Simulation summary

Crystal & Symmetry & System & Functional & Remark & Result \\
\hline
Co2Ni2Si3Ge & Pm & - & PBE & - & density of states within about 0.4 eV of the Fermi level 0.383 states/eV per atom \\
BiSbSeTe2 & - & sheet, two layers, turned 180°, Te over Te & PBE+D3 & doubtful & ionization potential 5.72 eV \\
AuSb₄ (gold antimonide) & No. 68 & - & PBE & - & formation energy 0.10 eV per atom \\
AlGaNP & No. 7 & (2,2) superlattice & PET-MAD-S 1.6 (machine-learned potential) & - & shear modulus (Hill average) 64.16 GPa; Young's modulus (Hill average) 162.2 GPa; Poisson's ratio (Hill average) 0.264; Vickers hardness (empirical estimate) 9.689 GPa; longitudinal speed of sound in a polycrystal 7.198 km/s; transverse speed of sound in a polycrystal 4.077 km/s \\
La₂Pt₂SiGe & No. 44 & (1,1) superlattice & PBE & - & formation energy -1.13 eV per atom \\
WSeTe & - & two-dimensional crystal, bilayer, one layer rotated by 180°, Te at the hollow site & vdW-DF & - & calculated smallest direct gap 0.823 eV \\
NbOS & - & sheet, two layers, turned 180°, O over S & PBE+D3(BJ) & doubtful & work function 5.99 eV \\
SnSiO₄ & No. 82 & - & SevenNet-l3i5 (machine-learned potential) & - & formation energy -2.04 eV per atom \\